{"formula": "C15 ScCo₂", "xc": "vdW-DF-C09", "magnetic moment [μB per atom]": 0.13}
{"formula": "NaCoZr2F11", "sg": "C2/m", "xc": "DFT-PBE", "magnetic moment [μB per atom]": 0.20}
{"formula": "Ir₂RhCoAl₄", "sg": "P4/mmm, No. 123", "xc": "DFT (LDA)", "magnetic moment [μB per atom]": 0.03}
{"formula": "Sr₃Ru₂SnO₉", "sg": "Cmmm, No. 65", "case": "under biaxial strain of -1.5% in the (001) plane", "xc": "DFT-PBEsol", "magnetic moment [μB per atom]": 0.00}
{"formula": "Pb₂FeBiO₆", "sg": "Fm3̄m, No. 225", "xc": "LDA+U", "remark": "not the ground state", "magnetic moment [μB per atom]": 0.34}
{"formula": "HfVS₄", "sg": "P3̄m1, No. 164", "xc": "DFT-r2SCAN", "magnetic moment [μB per atom]": 0.17}
{"formula": "MnFeCo3Ni3", "sg": "R-3m", "case": "+1.6% biaxial strain in the (0001) plane", "xc": "DFT-PBEsol", "magnetic moment [μB per atom]": 1.45}
{"formula": "CoPd₂Ni", "sg": "Pmm2, No. 25", "xc": "r²SCAN+rVV10", "magnetic moment [μB per atom]": 0.84}
{"formula": "LaBiFe₂O₆", "sg": "R3, No. 146", "case": "under biaxial strain of -1% in the (0001) plane", "xc": "DFT-PBE", "magnetic moment [μB per atom]": 0.00}
{"formula": "Co₂CuNi", "sg": "Cmmm, No. 65", "xc": "DFT-PBE", "magnetic moment [μB per atom]": 0.96}
{"formula": "Bi2CrMnO6", "sg": "C2/c", "xc": "DFT-r2SCAN", "magnetic moment [μB per atom]": 0.70}
{"formula": "Mn₂Fe₂Co", "sg": "Cm, No. 8", "case": "under biaxial strain of +2.4% in the (001) plane", "xc": "optB88-vdW", "remark": "doubtful", "magnetic moment [μB per atom]": 0.33}
{"formula": "HfFe₆Ga₆", "sg": "Immm, No. 71", "case": "under biaxial strain of +1.5% in the (001) plane", "xc": "LAK", "magnetic moment [μB per atom]": 1.09}
{"formula": "PrYO₂F₂", "sg": "R3m, No. 160", "xc": "DFT-PBEsol", "magnetic moment [μB per atom]": 0.33}
{"formula": "Fe₃CoNi₂", "sg": "C2/m, No. 12", "case": "+2% strain applied along the [001] axis", "xc": "DFT-r2SCAN", "magnetic moment [μB per atom]": 1.92}
{"formula": "PtMn", "sg": "P4/mmm, No. 123", "case": "sheared by +4.5% between the [100] and [001] axes", "xc": "DFT-PBEsol", "magnetic moment [μB per atom]": 0.00}
{"formula": "Mo₃ReS₈", "sg": "P6̄m2, No. 187", "case": "under biaxial strain of +1% in the (0001) plane", "xc": "PBE+D3(BJ)", "magnetic moment [μB per atom]": 0.04}
{"formula": "RbCrMo₂O₈", "sg": "P3̄, No. 147", "xc": "PBE+U", "magnetic moment [μB per atom]": 0.25}
{"formula": "iron digermanide", "sg": "Fmmm, No. 69", "case": "under biaxial strain of +2% in the (110) plane", "xc": "RPBE", "magnetic moment [μB per atom]": 0.00}
{"formula": "LaCeO₃", "sg": "P3m1, No. 156", "case": "under biaxial strain of +2.4% in the (0001) plane", "xc": "PBE0", "magnetic moment [μB per atom]": 0.20}
{"formula": "Cr3Fe3Ge2", "sg": "Amm2", "xc": "r²SCAN+rVV10", "remark": "doubtful", "magnetic moment [μB per atom]": 0.88}
{"formula": "WVSSe₃", "sg": "P3m1, No. 156", "xc": "DFT-r2SCAN", "magnetic moment [μB per atom]": 0.16}
{"formula": "Zr₂FeB₂", "sg": "P4/mbm, No. 127", "case": "sheared by +3.6% between the [001] and [100] axes", "xc": "MS2", "magnetic moment [μB per atom]": 0.00}
{"formula": "CoPd", "sg": "P3m1, No. 156", "experiment": "CoPd (Fm-3m): saturation moment per atom 1.16 μB (extrapolated to 0 K and infinite field, magnetic induction)", "xc": "DFT-PBEsol", "magnetic moment [μB per atom]": 1.09}